Ag7AuBi2In4Sb2 [No. 8] by PBEsol (remark: doubtful: the cell and its end members may not have kept one structure) => energy of mixing from In2Au4BiSb and In2Ag4BiSb in the Amm2 structure 0.615 meV/atom
Ag2Au2BiIn2Sb [No. 38] by PET-OMAD-S (machine-learned potential) (remark: doubtful: the cell and its end members may not have kept one structure) => energy of mixing from In2Au4BiSb and In2Ag4BiSb in the Amm2 structure 4.657 meV/atom
In4AgAu7Bi2Sb2 [Cm] by r²SCAN (remark: doubtful: the cell and its end members may not have kept one structure) => energy of mixing from In2Au4BiSb and In2Ag4BiSb in the Amm2 structure -0.264 meV/atom